a substrate-free Hf0.5Zr0.5O2 film 5 cation layers thick, cut parallel to the (111) plane of the monoclinic P21/c crystal (alternating Hf/Zr layers, 1 substitution(s) of 2 Cl for one O per 49 Å² cell on each side) was studied in r2SCAN+rVV10 (remark: not checked against measurements), where its surface stress along the cell's 7.29 Å edge (positive if tensile) equals 3.50 N/m, its surface stress perpendicular to the cell's 7.29 Å edge (positive if tensile) equals 1.89 N/m and its magnitude of the shear surface stress along the cell's 7.29 Å edge equals 1.29 N/m.